Computed values

## Sc2IBr2 in C2/m
HSEsol results
ΔHf: -1.5 eV/atom

## UPd2Al2 in P4/nmm
DFT-r2SCAN results
ΔHf: -0.7 eV/atom

## LiVO(O2)2 in Imm2
DFT-PBE results
ΔHf: -1.3 eV/atom

## Cu2BeRe4O16 in I4122
DFT-r2SCAN results
ΔHf: -1.6 eV/atom

## CsLa2CuS4 in Cmcm
r2SCAN+rVV10 results
ΔHf: -2.0 eV/atom

## SnGe8Si in Cm, no spin
DFT-r2SCAN results
ΔHf: 0.0 eV/atom

## Au6IBr3 in Cmcm
DFT-r2SCAN results
ΔHf: -0.1 eV/atom

## CdRu2O4 in I41/amd
DFT-r2SCAN results
ΔHf: -1.0 eV/atom

## Sc2NiB6 in P4/mbm, non-spin-polarized
DFT-PBE results
ΔHf: -0.6 eV/atom

## Li4Fe3CrO8 in R-3m
r2SCAN+U results
ΔHf: -2.0 eV/atom

## K4MnO4I in P3m1
DFT-r2SCAN results
ΔHf: -1.8 eV/atom

## AgYCl6 in C2
r2SCAN+rVV10 results
ΔHf: -1.5 eV/atom

## TiVNi2Si2 in Pmn21
DFT-r2SCAN results
ΔHf: -0.7 eV/atom

## ZrOs3B2 in P6/mmm
DFT-PBE results
ΔHf: -0.3 eV/atom

## KLi2LuO3 in P3m1
DFT-r2SCAN results
ΔHf: -2.4 eV/atom

## ZnThSnBr8 in P222
optB86b-vdW results
ΔHf: -1.2 eV/atom

## gallium orthoniobate in I41md
DFT-r2SCAN results
ΔHf: -2.5 eV/atom

## Cs3Pr2AuTe4 in P-3m1
DFT-PBE results
ΔHf: -1.2 eV/atom

## RbCu2I3 in Cmcm
r2SCAN+rVV10 results
ΔHf: -0.6 eV/atom

## CsCuHgS2 in I-4m2
DFT-r2SCAN results
ΔHf: -0.6 eV/atom

## Ra2SbI in R-3m
r2SCAN+rVV10 results
ΔHf: -1.6 eV/atom

## Mn3SeS2 in Cmcm
DFT-HSE06 results
ΔHf: -1.1 eV/atom

## ZnMn4O5 in I-4m2
r2SCAN+U results
ΔHf: -1.9 eV/atom

## anticotunnite disodium sulfide
DFT-r2SCAN results
ΔHf: -1.2 eV/atom
experiment: Na2S (Fm-3m): formation enthalpy -364.8 kJ/mol (298 K)